crystal  system  functional  remark  log10 of the net rate per site in s⁻¹, ignoring competing reactions (150 °C)  log10 of the net rate per site in s⁻¹, ignoring competing reactions (250 °C)  log10 of the net rate per site in s⁻¹, ignoring competing reactions (350 °C)
amorphous Si3N4 with 4.3 NH2 and 4.3 NH per nm²  reaction Mo(CO)6 → MoC6O6(NH2)* (in which the surface's Si-N bond parts, with what it took from the surface in brackets) at a full inhibitor layer of trichloro(propyl)silane (bound by Si(nPr)Cl3 + H* → SiC3H7Cl2* + HCl; 2.6 per nm²), 1.16 nm² cell, gas at 10 Pa  transition-state theory on optB88-vdW//r2SCAN+rVV10  not checked against measurements; a higher saddle may lie on the way; an unconfirmed saddle; its edge-sharing tetrahedra may be unusually reactive; one patch of a glass that a learned potential made; the product can fall back, so it assumes a further step that takes 1 s; the slab has a lower form; with estimated vibrations  -31.2  -26.1  -24.0
bare Ru(0001)  reaction Ru(EtCp)2 → C14H17Ru* + H* (by C-H scission; Ru(EtCp)2 = bis(ethylcyclopentadienyl)ruthenium) at a full inhibitor layer of diethyl sulfide (bound by Et2S → C2H5S* + C2H5*; 2.5 per nm²), 1.57 nm² cell, gas at 10 Pa  transition-state theory on r2SCAN+rVV10  not checked against measurements; an unconfirmed saddle; assumes that the H is carried off; the inhibitors move aside, over an unknown barrier; with estimated vibrations  -6.3  -5.4  -4.8
bare (110) face of tungsten  reaction [C6H5N3]* + Mo(CO)6 → [C6H5N3]Mo(CO)5* + CO at a full inhibitor layer of benzotriazole (bound by benzotriazole → C6H5N3*; 2.0 per nm²), supercell area 1.48 nm², p_gas = 10 Pa  transition-state theory on optB88-vdW//r2SCAN+rVV10  not checked against measurements; with estimated vibrations  -9.4  -8.1  -7.2
non-crystalline SiO2 with 4.1 surface OH groups per square nanometer  reaction O-H* + Ru(dmpd)2 → O-Ru(dmpd)* + Hdmpd (Ru(dmpd)2 = bis(2,4-dimethylpentadienyl)ruthenium) at a full inhibitor layer of bis(dimethylamino)dimethylsilane (bound by SiMe2(NMe2)2 + H* → SiC4H12N* + C2H7N; 2.1 per nm²), less one molecule per cell,, supercell area 1.45 nm², p_gas = 10 Pa  transition-state theory on rev-vdW-DF2//r2SCAN+rVV10  not checked against measurements; one patch of a glass that a learned potential made; the reference layer relaxed to a lower form; the slab has a lower form; with estimated vibrations  -9.8  -8.2  -7.1